Relaxed structures from a DFT study of these cases:
- an O vacancy with 2 La in place of 2 Hf beside it near the interface of orthorhombic HfO2(100) on amorphous SiO2
- an O vacancy near the interface of orthorhombic HfO2(100) on amorphous SiO2

They can include metastable forms and reference structures, such as a clean host or a free molecule. Learned potentials proposed many of the starting structures, and made any amorphous part.

A periodic cell (Hf48La2O173Si37, charge -1, net moment 1 μB), relaxed in HSE06:
260
Lattice="11.2608 0 0 0.0512 11.2991 0 0 0 25.829" pbc="T T T"
O 9.643 7.968 0.012
O 11.177 10.207 0.018
O 6.722 1.063 0.132
O 2.865 6.007 0.172
O 4.932 7.637 0.218
O 9.282 1.897 0.28
O 0.336 6.758 0.32
O 7.236 8.839 0.257
O 4.876 4.145 0.404
O 2.452 10.918 0.382
Hf 2.401 1.829 0.943
Hf 9.078 4.106 0.948
Hf 1.087 4.954 0.972
Hf 3.55 9.306 1.119
Hf 11.261 8.568 1.185
Hf 5.881 2.788 1.342
Hf 4.624 5.865 1.289
Hf 6.819 10.68 1.261
Hf 10.431 0.6 1.424
Hf 8.196 7.376 1.403
O 8.768 10.698 1.732
O 4.229 1.594 1.767
O 10.869 3.681 1.833
O 6.559 6.183 1.868
O 1.857 8.418 1.893
O 0.956 1.079 2.431
O 7.677 3.311 2.402
O 2.018 3.383 2.414
O 5.328 10.041 2.4
O 9.898 7.894 2.548
O 3.217 5.552 2.65
O 8.861 5.584 2.557
O 4.157 7.867 2.637
O 6.468 1.006 2.702
O 11.002 10.183 2.655
O 0.727 6.099 2.925
O 5.301 3.994 3.005
O 7.491 8.634 2.974
O 3.032 10.662 2.993
O 9.777 1.608 3.091
Hf 4.611 0.498 3.599
Hf 0.271 2.824 3.603
Hf 7.044 5.086 3.634
Hf 2.429 7.283 3.613
Hf 9.256 9.644 3.709
Hf 7.933 1.794 4.005
Hf 3.432 4.044 4.005
Hf 10.274 6.268 4.007
Hf 5.644 8.545 3.962
Hf 1.273 10.817 3.967
O 3.497 1.95 4.436
O 10.306 4.21 4.486
O 5.816 6.489 4.458
O 1.256 8.738 4.481
O 8.08 11.043 4.506
O 0.525 1.266 4.993
O 7.287 3.543 5.03
O 9.542 8.065 5.038
O 5.055 10.305 5.008
O 2.751 5.788 5.093
O 1.681 3.521 5.179
O 8.448 5.796 5.176
O 3.936 8.035 5.216
O 10.695 10.32 5.23
O 6.169 1.277 5.276
O 9.141 2.003 5.725
O 4.676 4.232 5.688
O 0.185 6.499 5.699
O 6.93 8.778 5.665
O 2.474 11.027 5.685
Hf 2.297 1.775 6.248
Hf 9.085 4.061 6.265
Hf 4.57 6.309 6.255
Hf 0.087 8.584 6.257
Hf 6.847 10.836 6.266
Hf 10.317 0.601 6.597
Hf 5.858 2.851 6.632
Hf 1.368 5.102 6.635
Hf 8.101 7.391 6.587
Hf 3.639 9.62 6.602
O 10.916 3.932 7.104
O 6.418 6.182 7.08
O 1.935 8.479 7.09
O 8.658 10.744 7.136
O 4.125 1.732 7.153
O 0.835 1.113 7.557
O 3.167 5.601 7.636
O 9.882 7.919 7.615
O 5.408 10.183 7.632
O 7.641 3.399 7.678
O 8.77 5.653 7.781
O 4.294 7.912 7.797
O 11.012 10.146 7.796
O 6.514 1.142 7.9
O 1.997 3.349 7.85
O 0.784 6.213 8.325
O 7.512 8.492 8.319
O 3.071 10.77 8.333
O 9.745 1.69 8.376
O 5.282 3.915 8.386
Hf 4.743 0.611 8.897
Hf 0.194 2.851 8.889
Hf 6.974 5.171 8.867
Hf 2.516 7.373 8.853
Hf 9.236 9.672 8.9
Hf 10.175 6.402 9.178
Hf 1.208 10.781 9.154
Hf 7.929 1.889 9.314
Hf 3.443 3.958 9.259
Hf 5.702 8.631 9.256
O 1.329 8.748 9.635
O 10.239 4.256 9.718
O 5.763 6.538 9.677
O 3.525 1.903 9.914
O 8.142 11.167 9.864
O 0.601 1.257 10.082
O 2.791 5.719 10.165
O 9.525 8.113 10.198
O 5.127 10.427 10.236
O 8.394 5.914 10.35
O 7.319 3.689 10.377
O 3.942 8.035 10.396
O 10.639 10.383 10.356
O 1.63 3.496 10.52
O 6.161 1.477 10.558
O 4.631 4.218 11
O 11.158 6.35 10.98
O 6.894 8.899 10.995
O 9.141 2.168 11.11
O 2.122 10.887 11.058
Hf 9.096 4.256 11.44
Hf 4.46 6.293 11.396
Hf 2.204 1.54 11.452
Hf 6.782 10.978 11.6
Hf 10.044 0.426 11.715
Hf 1.318 5.239 11.727
Hf 8.167 7.506 11.791
La 0.399 8.575 11.772
Hf 5.993 3.117 12.041
O 6.365 6.128 12.157
La 3.687 9.555 12.23
O 10.88 3.971 12.468
O 8.447 11.093 12.526
O 0.383 1.486 12.599
O 3.077 5.661 12.837
O 3.598 0.876 12.902
O 8.846 5.795 12.947
O 9.603 8.386 12.869
O 6.205 1.391 13.054
O 1.964 3.266 13.199
O 7.631 3.741 13.187
O 4.634 7.495 13.244
O 5.507 10.443 13.286
O 10.783 10.535 13.266
Si 0.355 2.881 13.368
O 7.231 8.072 13.549
O 4.6 3.398 13.576
O 0.827 6.007 13.603
Si 6.112 6.975 13.588
O 2.038 9.407 13.734
Si 4.971 0.63 13.774
Si 7.949 5.08 14.114
Si 10.003 9.385 14.075
Si 3.205 3.515 14.325
Si 2.282 6.084 14.261
O 6.557 5.796 14.636
O 11.061 2.75 14.83
O 11.186 8.545 14.857
Si 1.523 8.736 15.081
O 2.822 4.847 15.157
O 2.371 7.358 15.241
O 8.909 9.678 15.223
O 4.882 0.816 15.399
O 2.874 2.341 15.412
O 8.833 4.985 15.467
O 0.307 0.365 15.978
Si 10.994 1.847 16.156
Si 4.111 1.907 16.344
O 9.426 1.703 16.517
O 9.377 7.398 16.531
O 1.646 9.516 16.514
O 4.962 3.286 16.564
Si 9.07 8.982 16.677
Si 9.377 5.809 16.756
Si 0.495 10.491 17.093
O 10.789 5.115 17.16
O 0.513 2.68 17.299
O 7.415 3.158 17.285
O 10.338 9.729 17.388
O 7.673 9.184 17.504
O 3.684 1.426 17.841
Si 8.615 2.237 17.799
Si 5.972 3.674 17.757
Si 11.023 3.838 18.139
O 8.543 5.572 18.106
O 6.021 5.233 18.212
O 0.921 11.24 18.469
O 8.009 0.982 18.605
O 9.653 3.128 18.677
O 5.54 2.792 19.039
Si 7.294 5.848 19.047
Si 7.006 8.935 18.967
O 5.39 9.035 19.207
Si 4.243 1.876 19.312
O 0.653 4.261 19.39
O 7.306 7.413 19.385
O 1.202 6.86 19.68
Si 8.395 0.146 19.927
Si 0.304 10.91 19.927
O 7.697 10.018 19.954
O 10.021 11.267 19.983
O 4.708 0.564 20.107
O 0.464 9.327 20.058
O 3.278 2.683 20.352
O 7.449 5.072 20.449
Si 1.14 5.403 20.383
O 3.001 8.693 20.389
Si 1.468 8.199 20.554
Si 4.599 8.767 20.613
O 2.628 5.115 20.9
O 0.967 0.422 21.109
O 8.005 1.022 21.201
O 5.063 4.364 21.22
Si 3.549 3.912 21.41
O 5.122 7.428 21.353
Si 4.664 0.198 21.686
Si 6.557 4.636 21.719
O 0.178 5.477 21.684
O 4.96 9.915 21.696
O 1.007 7.919 22.079
O 3.246 0.519 22.32
O 7.184 3.289 22.318
Si 7.237 1.691 22.414
Si 1.669 0.675 22.529
O 5.767 1.037 22.51
O 6.473 5.797 22.841
Si 0.428 6.598 22.832
Si 5.426 7.033 22.896
O 3.326 3.666 22.996
O 1.344 2.142 23.127
O 1.258 10.879 23.637
O 4.061 6.684 23.656
O 10.326 6.742 23.67
O 6.134 8.245 23.722
O 8.095 1.391 23.754
O 1.601 6.223 23.852
Si 2.474 2.842 24.108
Si 2.803 6.959 24.671
O 3.285 1.728 24.92
O 2.638 8.483 25.16
Si 5.854 8.681 25.236
Si 1.158 11.056 25.226
Si 7.914 1.909 25.25
Si 10.137 6.42 25.262
O 1.861 3.569 25.473
O 10.634 4.78 25.509
O 7.422 3.405 25.601
O 5.19 10.101 25.63
O 0.587 1.219 25.739
O 8.595 5.878 25.8

A periodic cell (Hf48La2O173Si37, charge -2), relaxed in HSE06:
260
Lattice="11.2608 0 0 0.0512 11.2991 0 0 0 25.829" pbc="T T T"
O 9.648 7.949 0.021
O 11.187 10.182 0.022
O 6.72 1.043 0.135
O 2.877 5.993 0.164
O 4.947 7.612 0.22
O 9.285 1.869 0.264
O 0.35 6.748 0.318
O 7.244 8.827 0.258
O 4.886 4.132 0.392
O 2.457 10.905 0.393
Hf 2.399 1.81 0.955
Hf 9.083 4.087 0.951
Hf 1.101 4.947 0.995
Hf 3.557 9.298 1.143
Hf 11.262 8.548 1.2
Hf 5.879 2.773 1.341
Hf 4.627 5.844 1.298
Hf 6.822 10.665 1.275
Hf 10.43 0.58 1.429
Hf 8.195 7.358 1.409
O 8.771 10.681 1.73
O 4.229 1.582 1.772
O 10.872 3.659 1.831
O 6.563 6.166 1.869
O 1.862 8.399 1.891
O 0.956 1.055 2.434
O 7.673 3.292 2.398
O 2.011 3.357 2.414
O 5.33 10.019 2.411
O 3.188 5.527 2.629
O 8.859 5.562 2.555
O 4.16 7.837 2.639
O 9.893 7.874 2.556
O 6.467 0.989 2.696
O 10.998 10.164 2.66
O 0.715 6.082 2.917
O 5.292 3.996 2.986
O 7.49 8.617 2.973
O 3.036 10.637 2.992
O 9.772 1.591 3.084
Hf 4.618 0.483 3.614
Hf 0.263 2.802 3.611
Hf 7.046 5.067 3.639
Hf 2.428 7.264 3.622
Hf 9.258 9.621 3.725
Hf 7.929 1.773 4.011
Hf 3.422 4.024 4.003
Hf 10.264 6.248 4.016
Hf 5.647 8.524 3.975
Hf 1.276 10.793 3.977
O 3.49 1.933 4.427
O 10.298 4.189 4.485
O 5.817 6.466 4.457
O 1.251 8.716 4.476
O 8.075 11.023 4.501
O 0.518 1.241 4.994
O 7.279 3.521 5.025
O 9.534 8.043 5.045
O 5.054 10.282 5.014
O 2.746 5.763 5.079
O 1.673 3.497 5.166
O 8.443 5.774 5.184
O 3.93 8.011 5.21
O 10.698 10.293 5.234
O 6.152 1.257 5.252
O 9.135 1.978 5.718
O 4.671 4.209 5.67
O 0.188 6.482 5.679
O 6.925 8.751 5.666
O 2.482 11.007 5.678
Hf 2.29 1.752 6.254
Hf 9.073 4.04 6.283
Hf 4.569 6.285 6.255
Hf 0.081 8.559 6.272
Hf 6.838 10.82 6.276
Hf 10.31 0.575 6.612
Hf 5.847 2.831 6.634
Hf 1.353 5.079 6.632
Hf 8.093 7.371 6.617
Hf 3.647 9.6 6.616
O 4.121 1.708 7.142
O 10.901 3.914 7.102
O 6.405 6.16 7.094
O 1.938 8.464 7.081
O 8.656 10.701 7.125
O 0.837 1.075 7.558
O 3.161 5.573 7.616
O 9.88 7.894 7.621
O 5.412 10.157 7.642
O 7.629 3.378 7.674
O 6.517 1.112 7.85
O 1.965 3.321 7.823
O 8.76 5.635 7.805
O 4.312 7.872 7.786
O 11.003 10.117 7.804
O 9.734 1.674 8.348
O 0.773 6.212 8.274
O 7.5 8.45 8.331
O 3.066 10.711 8.33
O 5.27 3.91 8.37
Hf 2.537 7.352 8.835
Hf 4.758 0.572 8.906
Hf 0.183 2.811 8.897
Hf 6.957 5.17 8.895
Hf 9.215 9.641 8.914
Hf 3.414 3.914 9.24
Hf 10.207 6.377 9.204
Hf 1.211 10.724 9.171
Hf 7.904 1.88 9.3
Hf 5.681 8.572 9.328
O 1.319 8.691 9.645
O 10.255 4.254 9.717
O 3.455 1.83 9.831
O 5.823 6.516 9.8
O 8.145 11.163 9.835
O 0.555 1.194 10.085
O 2.701 5.702 10.12
O 9.524 8.082 10.212
O 5.098 10.389 10.264
O 7.312 3.684 10.377
O 8.405 5.896 10.396
O 3.928 7.988 10.38
O 10.628 10.328 10.362
O 6.132 1.453 10.459
O 1.603 3.425 10.501
O 4.501 4.086 10.949
O 9.158 2.159 11.037
O 11.261 6.37 10.951
O 6.94 8.931 10.992
O 2.119 10.831 11.071
Hf 2.204 1.51 11.435
Hf 9.107 4.213 11.443
Hf 4.191 6.173 11.514
Hf 6.758 11.027 11.581
Hf 10.057 0.429 11.673
Hf 1.361 5.152 11.787
Hf 8.14 7.488 11.783
La 0.38 8.521 11.782
Hf 5.976 3.277 12.078
O 6.057 5.499 12.328
La 3.651 9.519 12.312
O 2.43 7.353 12.364
O 10.861 3.94 12.482
O 8.437 11.141 12.49
O 0.391 1.482 12.599
O 3.594 0.911 12.84
O 8.809 5.789 12.942
O 9.489 8.392 12.907
O 6.188 1.451 12.972
O 1.979 3.282 13.165
O 7.832 3.617 13.245
O 10.758 10.536 13.218
O 5.507 10.5 13.291
Si 0.382 2.877 13.375
O 6.881 7.753 13.352
O 4.617 3.383 13.575
O 1.02 5.804 13.631
O 4.441 6.918 13.562
Si 4.957 0.709 13.723
Si 5.999 6.481 13.665
Si 2.556 6.378 13.914
O 2.169 9.822 13.969
Si 10.003 9.405 14.058
Si 8.125 4.951 14.167
Si 3.214 3.709 14.251
O 11.254 8.601 14.747
O 11.115 2.754 14.846
O 6.729 5.569 14.79
O 3.112 5.142 14.919
O 2.385 7.502 15.114
Si 1.58 8.877 15.099
O 8.901 9.652 15.214
O 4.816 0.943 15.342
O 2.859 2.612 15.43
O 9.08 4.962 15.476
O 0.317 0.372 16.001
Si 11.036 1.867 16.17
Si 4.091 2.058 16.293
O 9.465 1.748 16.527
O 9.464 7.415 16.534
O 5.028 3.367 16.558
O 1.566 9.482 16.631
Si 9.067 8.98 16.677
Si 9.496 5.827 16.785
Si 0.453 10.515 17.139
O 0.555 2.692 17.319
O 7.469 3.197 17.323
O 10.889 5.169 17.288
O 10.272 9.789 17.413
O 7.65 9.135 17.48
O 3.664 1.546 17.793
Si 8.667 2.268 17.817
Si 6.016 3.708 17.769
O 8.578 5.605 18.086
Si 11.093 3.838 18.191
O 6.062 5.26 18.249
O 0.787 0.007 18.505
O 8.075 0.992 18.599
O 9.706 3.145 18.711
Si 6.995 8.92 18.95
O 5.566 2.805 19.035
Si 7.349 5.864 19.058
O 5.377 8.984 19.178
Si 4.239 1.921 19.274
O 7.354 7.426 19.42
O 0.732 4.204 19.456
O 1.219 6.836 19.694
Si 8.381 0.145 19.931
O 7.638 10.044 19.918
O 4.661 0.575 20.045
O 0.499 9.322 20.021
Si 0.279 10.903 19.962
O 9.986 11.183 20.089
O 3.308 2.721 20.353
Si 1.179 5.389 20.419
O 3.01 8.677 20.411
O 7.506 5.078 20.459
Si 1.475 8.186 20.551
Si 4.609 8.759 20.603
O 2.667 5.145 20.959
O 0.938 0.418 21.141
O 7.972 1.044 21.181
O 5.103 4.381 21.234
Si 3.589 3.926 21.432
O 5.142 7.436 21.359
Si 4.651 0.215 21.628
O 4.991 9.939 21.643
Si 6.6 4.656 21.725
O 0.195 5.468 21.701
O 0.979 7.929 22.071
O 3.239 0.497 22.291
O 7.215 3.308 22.336
Si 7.219 1.707 22.404
Si 1.671 0.67 22.542
O 5.731 1.087 22.451
O 6.513 5.822 22.842
Si 0.432 6.603 22.839
Si 5.444 7.04 22.901
O 3.365 3.648 23.012
O 1.365 2.142 23.136
O 1.271 10.871 23.649
O 8.059 1.366 23.745
O 4.083 6.67 23.655
O 10.332 6.732 23.678
O 6.132 8.263 23.725
O 1.62 6.241 23.842
Si 2.498 2.832 24.123
Si 2.825 6.956 24.673
O 3.296 1.706 24.928
Si 7.91 1.886 25.247
O 2.667 8.48 25.159
Si 5.856 8.671 25.249
Si 1.166 11.037 25.238
Si 10.147 6.404 25.272
O 1.879 3.556 25.483
O 10.646 4.767 25.517
O 7.427 3.386 25.595
O 5.192 10.088 25.649
O 0.59 1.201 25.743
O 8.602 5.859 25.8
